DFT results

LaRh2P2 [P4/nmm], (100) surface, ending in LaRh2P2 over LaRh2P2; r²SCAN; work function: 3.85 eV
hexagonal BaLaPd4Sn2 [P-6m2, hexagonal], (10-10) surface, terminated by half a plane of BaPd2, with LaPd2 beneath; r²SCAN; work function: 3.11 eV
BaPdSb [P-6m2], (10-10) surface, ending in Pd over Sb; r2SCAN+rVV10; work function: 4.63 eV
trigonal Ba6PdCu [P-31c, trigonal], (0001) surface, terminated by 3 Ba, with Pd beneath; r²SCAN; work function: 2.45 eV
tetragonal Sc3Rh5B2 [P4/mbm, tetragonal], (100) surface, Sc-terminated, with Rh beneath; r²SCAN; work function: 4.13 eV
HoPd2Ge2 [I4/mmm], (001) surface, ending in Ge over 2 Pd; r²SCAN; work function: 4.46 eV
tetragonal Ba2PdO2F2 [I4/mmm, tetragonal], (101) surface, PdO-terminated, with F beneath; r²SCAN; work function: 4.98 eV
Nb4V2Si5 [Ibam], (010) surface, ending in half a plane of Si over NbSi; r²SCAN; work function: 4.29 eV
tetragonal Y3Ir2 [I4/mcm, tetragonal], (001) surface, terminated by 4 Y, with 2 Ir beneath; r²SCAN; work function: 2.90 eV
orthorhombic ZnFeSnO4 [Imma, orthorhombic], (011) surface, Sn-terminated, with Zn beneath; r²SCAN; work function: 2.72 eV
hexagonal ScCo3B2 [P6/mmm, hexagonal], (10-10) surface, B-terminated, with 2 Co beneath; r²SCAN; work function: 5.37 eV
orthorhombic La2Mg4IrPd [Amm2, orthorhombic], (001) surface, terminated by half a plane of La, with La, 2 Mg and Pd beneath; r²SCAN; work function: 2.54 eV